DFT results

aqueous [TiO(OH)4]²⁻, distorted square pyramidal, singlet
functional: ωB97M-V/SMD//B3LYP-D4 with no outer waters
WBI(Ti–O_oxo): 1.61
Wiberg bond index (WBI) between Ti and the hydroxo ligand: 0.59